DFT results

With GGA-PBEsol, we obtain for Ba2AuP (R-3m, rhombohedral) a Voigt–Reuss–Hill shear modulus of 14.80 GPa, a Hill Young's modulus EH of 38.07 GPa, a stiffness matrix element C11 of 52.69 GPa, a stiffness matrix element C12 of 17.43 GPa and a stiffness matrix element C13 of 23.98 GPa.
Calculations on Y4Zn3Ga (R-3m, rhombohedral) with PET-OMat-S (machine-learned potential) yield a Voigt–Reuss–Hill shear modulus of 34.71 GPa, a Hill Young's modulus EH of 86.79 GPa, a stiffness matrix element C11 of 111.5 GPa, a stiffness matrix element C12 of 34.74 GPa, a stiffness matrix element C13 of 27.28 GPa and a stiffness matrix element C33 of 119.8 GPa.
Calculations on RuCuZn2 (R-3m) with SevenNet-l3i5 (machine-learned potential) yield a Voigt–Reuss–Hill shear modulus of 37.93 GPa, a Hill Young's modulus EH of 105.0 GPa, a stiffness matrix element C11 of 227.3 GPa, a stiffness matrix element C12 of 148.4 GPa, a stiffness matrix element C13 of 93.94 GPa and a stiffness matrix element C33 of 229.3 GPa.
With PET-OMat-S (machine-learned potential), we obtain for Ti5MoC6 (C2/m, monoclinic) a Voigt–Reuss–Hill shear modulus of 179.1 GPa, a Hill Young's modulus EH of 438.6 GPa, a Poisson's ratio (Voigt–Reuss–Hill average) of 0.225, a longitudinal sound speed in the polycrystalline material of 9.537 km/s, a transverse acoustic velocity vT in polycrystalline form of 5.684 km/s and an elastic Debye temperature θD of 864.6 K.